Calculated properties

crystal  space group  case  observed  functional  remark  result
trigonal ordered Ga₀.₅Al₀.₅Bi  P3m1  neutral vacancy on the aluminum sublattice (V_Al), 36-atom cell  -  DFT-r2SCAN  -  N(E) within ~0.4 eV of EF 0.232 states/eV per atom
rhombohedral Zn₂Al₃CrS₈  R3̄m  -  -  PET-OMat-S (machine-learned potential)  -  Voigt–Reuss–Hill shear modulus 41.73 GPa; VRH Young's modulus 107.8 GPa; maximum zone-centre phonon frequency ω_max of the modelled cell 421.5 cm-1; E_mix (ref. ZnCr₂S₄ and ZnAl₂S₄, both I41/amd) -1.828 meV per atom; Poisson's ratio from the Hill-averaged bulk and shear moduli 0.291; polycrystalline P-wave velocity 6.470 km s⁻¹
wurtzite AlN (112̄0) surface  P6₃mc  7.8 Å film  -  PET-OMat-S+D3(BJ) (machine-learned potential)  -  surface formation energy 2.73 J m⁻²
FeSi-type OsSi (001) surface  P2₁3  7.1 Å film  -  HSEsol  doubtful: the step to a band edge, which was taken from another method's bands, may not hold here  valence band maximum below the vacuum level 5.18 eV
hexagonal Ti₃Ag  P6₃/mmc  -  -  DFT (LDA)  -  N(E) within ~0.2 eV of EF 1.666 states/eV per atom
MnP-type NiSi (001) surface  Pnma  5.6 Å film  NiSi (Pnma): work function = 4.84 eV  DFT-PBEsol  -  vacuum work function 4.42 eV
R8 Ge  -  carbon at a substitutional site (C_Ge) (site 1 of 2), 1 in 32  -  DFT-PBEsol  -  lattice constant a 9.697 Å; c lattice constant 5.859 Å; average of the 4 shortest interatomic distances from the doping site 2.076 Å; change in cell volume per atom -3.358 %
monoclinic MnPS₃  C2/m  two-dimensional crystal, 2 layers  -  DFT (LDA)  not the ground state  magnetic moment per atom 0.95 Bohr magnetons per atom
monoclinic IrCu₅ (100) surface  C2/m  18.8 Å film  -  DFT-PBEsol  -  N(E) within ~0.2 eV of EF 0.552 states/eV per atom
orthorhombic TiVO₄  Cmmm  neutral vacancy on the oxygen sublattice (v_O) (next to 2 Ti and 1 V), 24-atom cell, from the pure elements  -  DFT-PBE  doubtful: it includes the strain energy of another functional's geometry  defect formation energy 4.04 eV
orthorhombic MgCd₂STe₂  Imm2  under +2% of biaxial strain in the (100) plane ({100} on the underlying tetragonal axes)  -  DFT-PBE  -  lattice constant a 4.400 Å; cell length b 4.603 Å; c lattice constant 19.09 Å
orthorhombic CdHgSTe  Pmm2  -  -  MACE-MPA-0 (machine-learned potential)  -  Voigt–Reuss–Hill shear modulus 13.43 GPa; VRH Young's modulus 36.11 GPa; Poisson's ratio from the Hill-averaged bulk and shear moduli 0.345